DFT results

Calculations on an O atom (bonded to 2 Ga and 2 Zn; to 1 Ga and 2 Zn without the defect; 2.97 Å from the defect) at interstitial H (charge -1; as H on metal; nearest metals Zn at 1.7 Å, Zn at 1.8 Å, Ga at 3.0 Å, Ga at 3.0 Å and Zn at 3.2 Å) in InGaZnO4 in the amorphous phase with HSE06 on r²SCAN geometries (remark: such values missed their lab check; a learned potential made the glass; usually not the lowest form at this charge) yield a nuclear quadrupole coupling constant C_Q of ¹⁷O of -3.49 MHz.